Within rev-vdW-DF2, a sheet of tetragonal Fe2PCl (P4mm, No. 99) (3 ML) is found to have a density of states within about 0.2 eV of the Fermi level of 0.675 states/eV per atom, a spin polarisation near the Fermi level of -21.20 % and a largest spin moment on one atom of 2.161 μB.